| compound | symmetry | case | theory | remark | local moment on the Mo atom (charge -2, in its PAW sphere) [μB] |
|---|---|---|---|---|---|
| cubic scandium oxide | Ia$\bar{3}$, cubic | Mo on the Sc site, on the 8a site with 6 O neighbours at a mean 2.12 Å | r²SCAN | the spin is unsure | 1.27 |